According to DFT (r2SCAN), Sc₄Ni₃Al₁₆(102) surface (P4/mmm, tetragonal) (nonmagnetic calculation) has a specific surface energy of 1.50 J m-2. At the DFT (r2SCAN) level, YNbN₂(10-10) surface (P6₃/mmc, hexagonal) shows a specific surface energy of 2.07 J m-2. According to DFT (r2SCAN), Ti₃InC₄(221) surface (Pm-3m, cubic) has a specific surface energy of 0.98 J m-2. According to DFT (r2SCAN), Y₁₀Sn₃Sb₃(11-22) surface (P-62m, hexagonal) has a specific surface energy of 1.07 J m-2. At the DFT (r2SCAN) level, Sr₂LaN₂(0001) surface (R-3m, rhombohedral) shows a specific surface energy of 0.42 J m-2. At the DFT (r2SCAN) level, the (011) surface of Cu2MgIn2S5 (C2221) shows a specific surface energy of 0.55 J m-2. According to DFT (r2SCAN), Ca₂PtO₄(110) surface (Pbam, orthorhombic) has a specific surface energy of 1.24 J m-2. At the DFT (r2SCAN) level, Ba₃MoN₃(11-22) surface (P6₃/m, hexagonal) shows a specific surface energy of 0.67 J m-2. At the DFT (r2SCAN) level, monoclinic barium iridate(201) surface (C2/m, monoclinic) shows a specific surface energy of 0.90 J m-2. At the DFT (r2SCAN) level, LaPd₅(21-30) surface (P6/mmm, hexagonal) shows a specific surface energy of 1.47 J m-2. According to DFT (r2SCAN), ZrNbGa(0001) surface (P6₃/mmc, hexagonal) has a specific surface energy of 2.14 J m-2. At the r2SCAN+rVV10 level, the (401) surface of Ba3Cd2Bi2Sb2 (C2/m) shows a specific surface energy of 0.61 J m-2. At the DFT (r2SCAN) level, Nb₃Si(110) surface (I-4, tetragonal) shows a specific surface energy of 2.29 J m-2. At the r2SCAN+rVV10 level, Cd₄Te₂SeS(102) surface (I-42m, tetragonal) shows a specific surface energy of 0.41 J m-2. At the DFT (r2SCAN) level, Y₄ZrRh₅(215) surface (P4/mmm, tetragonal) shows a specific surface energy of 1.49 J m-2. At the DFT (r2SCAN) level, Zn₄MnSe₄S(152) surface (Imm2, orthorhombic) shows a specific surface energy of 0.47 J m-2. At the DFT (r2SCAN) level, CaCu₂Si₂(103) surface (I4/mmm, tetragonal) shows a specific surface energy of 1.20 J m-2. According to DFT (r2SCAN), Zn₂Sn₂As₃N(001) surface (C2, monoclinic) (alternate slab termination) has a specific surface energy of 0.69 J m-2. At the DFT (r2SCAN) level, Ga₂TeS₂(103) surface (I4₁md, tetragonal) shows a specific surface energy of 0.57 J m-2. According to DFT (r2SCAN), the (20-21) surface of Ag3In2 (P-3m1) has a specific surface energy of 0.75 J m-2. At the DFT (r2SCAN) level, the (11-20) surface of SrCa2Lu6O12 (P-6) shows a specific surface energy of 1.17 J m-2. According to r2SCAN+rVV10, Zn₃In₂Te₆(101) surface (C2, monoclinic) has a specific surface energy of 0.47 J m-2. At the r2SCAN+rVV10 level, the (112) surface of Mg2Zr5O12 (P-1) shows a specific surface energy of 1.14 J m-2. At the DFT (r2SCAN) level, Re₂C(01-15) surface (R3m, rhombohedral) shows a specific surface energy of 3.41 J m-2. At the DFT (r2SCAN) level, monazite-type terbium phosphate(011) surface shows a specific surface energy of 0.65 J m-2. According to DFT (r2SCAN), TiW₄(110) surface (C2/m, monoclinic) has a specific surface energy of 3.47 J m-2. According to DFT (r2SCAN), Ti₄WIr₃(104) surface (I4/mmm, tetragonal) has a specific surface energy of 2.74 J m-2. According to DFT (r2SCAN), a (12-32)-oriented surface of tricalcium uranate (Ca₃UO₆) (R-3, rhombohedral) has a specific surface energy of 1.14 J m-2. According to DFT (r2SCAN), the (110) surface of Rb2GeS3 (C2/m) has a specific surface energy of 0.19 J m-2. According to DFT (r2SCAN), Hg₄SeS₃(210) surface (P-43m, cubic) has a specific surface energy of 0.27 J m-2. According to DFT (r2SCAN), Sc₅Ge₄(101) surface (Pnma, orthorhombic) has a specific surface energy of 1.27 J m-2. At the DFT (r2SCAN) level, Zr₃AlN(011) surface (Cmcm, orthorhombic) shows a specific surface energy of 1.93 J m-2.